Sc$_{5}$Co$_{4}$Pd (110) in P4/mmm, film 4.3 angstroms in thickness by DFT-HSE06 → calculated band gap E$_{g}$ 0.00 eV
Pt$_{2}$S$_{3}$ in R$\bar{3}$m, Co incorporated on the Pt sublattice (3-fold site), 1 out of 12 by r²SCAN+rVV10 → lattice parameter a 3.554 Å, c-axis lattice parameter 48.95 Å, mean distance between the dopant and its 3 nearest neighbours 2.112 Å, relative change in mean atomic volume -0.733 %
K2NiF4-type Ca$_{2}$SiO$_{4}$, Pb incorporated on the Si sublattice, 1 out of 5 by DFT-HSE06 → substitution energy E$_{sub}$ 8.66 eV
BeHgS2 in Pna21, (100) surface, 9.6 Å film by DFT-HSE06 → calculated E$_{g}$^dir 2.792 eV